Calculated properties

tetragonal yttrium oxytelluride (Y$_{2}$O$_{2}$Te) in #139, +2% biaxial strain in the (001) plane, other dimensions held by GGA-PBEsol → softest optical mode frequency at q = 0 (negative if unstable) 56.32 1/cm, ⟨ε$_{∞}$⟩ 7.378, long-wavelength index of refraction (isotropic average) 2.716, birefringence Δn (n$_{e}$ − n$_{o}$) -0.425
antifluorite sodium oxide, -1.2% uniaxial strain along [111] by LDA → softest optical mode frequency at q = 0 (negative if unstable) 253.6 1/cm, ⟨ε$_{∞}$⟩ 3.124, long-wavelength index of refraction (isotropic average) 1.767
trigonal MnFe$_{5}$ in #164, +1.5% biaxial strain in the (0001) plane by MACE-MPA-0 (machine-learned potential) → cell volume per atom 11.8 Å³/atom
hexagonal NaLiBa$_{2}$As$_{2}$ in #189 by CHGNet 0.3.0 (machine-learned potential) → cell volume per atom 29.1 Å³/atom
orthorhombic HfWO$_{5}$ in #31, -2.4% uniaxial strain along [100] by HSE06@PBE → calculated bandgap energy 2.64 eV
ZrTaTi2Si4 in Cmmm, +0.5% uniaxial strain along [100] by GGA-PBEsol → cell volume per atom 15.4 Å³/atom
orthorhombic Ti$_{2}$NbVO$_{8}$ in #47, -0.5% biaxial strain in the (001) plane by GGA-PBE → lattice parameter a 2.962 Å, b lattice parameter 6.573 Å, lattice constant c 6.661 Å, D$_{calc}$ 4.706 g/cc, ⟨d$_{NN}$⟩ 1.974 Å, shortest Nb nearest-neighbour distance 1.998 Å
rhombohedral ordered Sn$_{0.2}$Ge$_{0.4}$Si$_{0.4}$ in #160 by PET-OMAD-S (machine-learned potential) → elastic stiffness constant C$_{44}$ 27.85 GPa